| compound | symmetry | case | theory | substitution energy [eV] |
|---|---|---|---|---|
| Pt3In2 | P6_3/mmc | Re_Pt defect, site fraction 1/24 | PET-MAD-S 1.6 (machine-learned potential) | 2.70 |